Calculated properties

amorphous SiO2 surface with a coverage of 4.1 OH/nm², etch step (*O)2SiF2 + CF4(g) → (*O)SiF3 + *OCF3 (CF4 breaking the Si-O back bond; once the site has reacted with 1 HF), at the Si atom initially bonded to two F (1.57, 1.58 Å) and two O (1.60, 1.61 Å), 1.61 Å bond cleaved, 1.45 nm² surface cell by r²SCAN+rVV10 (remark: one patch of a glass that a learned potential made; one site of one small amorphous model; the surface is metastable, as it has a lower form; charges from the smooth valence density) → Σq_Bader (gas-derived atoms, TS) 0.00 e, sum of the Bader charges of the atoms from the gas phase (products adsorbed) -0.27 e